{"formula": "Mg2Pb2SeTe3", "sg": "P-4m2", "xc": "r2SCAN", "volume [Å³ per atom]": 37.7}
{"formula": "PuCaO4", "sg": "R-3m", "xc": "PBEsol", "energy of formation [eV per atom]": -2.92}
{"formula": "Zr3Pd3Al2Ga", "sg": "Amm2", "case": "Amm2 order with 50% unlike pairs", "xc": "r2SCAN", "density of states within about 0.4 eV of the Fermi level [states/eV per atom]": 0.455, "energy relative to the Amm2 order with 33% unlike pairs [meV/atom]": -0.672}
{"formula": "Ca2SrBaP2O", "sg": "I4mm", "xc": "MACE-MPA-0+D3(BJ) (machine-learned potential)", "volume [Å³ per atom]": 24.1}
{"formula": "Li4CoY5", "sg": "P4/mmm", "xc": "PET-OMat-S (machine-learned potential)", "remark": "without LO-TO splitting", "top optical phonon [cm⁻¹]": 334}
{"formula": "Pb2InPd2RuMg3", "sg": "Amm2", "xc": "r2SCAN+rVV10+SOC", "density of states within about 0.2 eV of the Fermi level [states/eV per atom]": 0.423}
{"formula": "WZnO4", "sg": "I4_1/a", "xc": "LC-ωPBE", "calculated band gap [eV]": 8.62}
{"formula": "BiY3O7", "sg": "Cmcm", "xc": "PBEsol", "hole mass (harmonic mean over directions) [m_e]": 1.469}
{"formula": "Ge2SnTe4", "sg": "C2/m", "xc": "PET-MAD-S 1.6 (machine-learned potential)", "volume [Å³ per atom]": 30.6}
{"formula": "CuZn3Se4", "sg": "P-43m", "xc": "LDA", "remark": "doubtful: the average over energy may be far from the value at the Fermi level itself, and can even change the other way", "density of states within about 0.2 eV of the Fermi level [states/eV per atom]": 0.517}
{"formula": "SiO2", "sg": "P21", "xc": "MS-PBEl", "mean electron mass [electron masses]": 0.56, "expt.": "SiO2 (amorphous): electron mass 0.5 m_e (film, tunnelling effective mass, thermally grown thin oxide, Fowler-Nordheim tunnelling)"}
{"formula": "CoFe2La6Ba3", "sg": "P-31m", "xc": "HSE06", "volume [Å³ per atom]": 37.1}
{"formula": "Pt5Mo", "sg": "P-62m", "xc": "HSE06", "remark": "doubtful: it includes the strain energy of another functional's geometry", "energy of formation [eV per atom]": -0.20}
{"formula": "MgHg2S3", "sg": "Cm", "case": "Cm order", "xc": "SevenNet-l3i5 (machine-learned potential)", "energy of formation [eV per atom]": -0.54}
{"formula": "laitakarite (Bi4Se3)", "case": "(10-10) in-plane biaxial strain of +2%", "xc": "r2SCAN+D3(BJ)", "energy relative to the unstrained cell [meV/atom]": 3.893, "mean in-plane stress, positive in tension [GPa]": 0.893}
{"formula": "GeSi5C5Sn", "sg": "Pmm2", "xc": "optB88-vdW", "density of states within about 0.4 eV of the Fermi level [states/eV per atom]": 0.121}
{"formula": "TiSr2Ba2GeS8", "sg": "Pm", "xc": "PBEsol", "volume [Å³ per atom]": 26.0}
{"formula": "Zn2Cd2STe3", "sg": "R3m", "xc": "r2SCAN", "elastic constant C33 [GPa]": 90.94, "elastic constant C44 [GPa]": 16.40, "Poisson's ratio (Hill average)": 0.338, "longitudinal speed of sound in a polycrystal [km/s]": 3.567, "transverse speed of sound in a polycrystal [km/s]": 1.766, "elastic Debye temperature [K]": 191.1}
{"formula": "VCo", "sg": "Pm-3m", "case": "uniaxial strain ε = -1% along [110]", "xc": "MEAM (force field)", "energy relative to the unstrained cell [meV/atom]": 0.819, "uniaxial stress, positive in tension [GPa]": -2.309}
{"formula": "Pd2PtFe", "sg": "P3m1", "xc": "EAM (force field)", "volume [Å³ per atom]": 13.8}
{"formula": "ScMn2Ga4", "sg": "I4/mmm", "xc": "PBEsol", "density of states within about 0.2 eV of the Fermi level [states/eV per atom]": 0.528, "spin polarisation near the Fermi level [%]": 14.77, "shear modulus (Hill average) [GPa]": 67.36, "Young's modulus (Hill average) [GPa]": 169.8, "elastic constant C11 [GPa]": 209.6, "elastic constant C12 [GPa]": 99.66}
{"formula": "WC-type ZrTe", "xc": "AM05", "density of states within about 0.2 eV of the Fermi level [states/eV per atom]": 0.171, "mean Fermi velocity [10⁵ m/s]": 2.765}
{"formula": "ZrCu2Cs2Te4", "sg": "C222", "case": "(001) in-plane biaxial strain of -1.5%", "xc": "HSE06", "volume [Å³ per atom]": 33.9}
{"formula": "CoPt5Zn4", "sg": "P4/mmm", "xc": "r2SCAN+rVV10", "volume [Å³ per atom]": 13.8}